DFT results

According to r²SCAN+rVV10, the (1-10) surface of Sr2Sn(Se4)(OH)6·6H2O (P-1) (ending in H (out of OH3) over O, H, Sr, OH2 (out of OH3) and 2 O) has a half the trace of the surface stress tensor (tensile positive) of 0.0 N/m.
At the r2SCAN meta-GGA level, a (1-11)-oriented triclinic Ru7Sr2O18 surface (P-1, triclinic) (outermost layer 2 O (out of SrO6), subsurface a half-occupied layer of Ru, a half-occupied layer of Ru, SrO4 (out of SrO6) and 3 O) shows a half the trace of the surface stress tensor (tensile positive) of 0.3 N/m.